DFT results

Crystal, Space group, System, Functional, Theoretical bandgap [eV]
ordered In0.25Ga0.25Al0.5P, Pm, "Pm configuration, 62% heteroatomic pairs", DFT (PBEsol), 1.25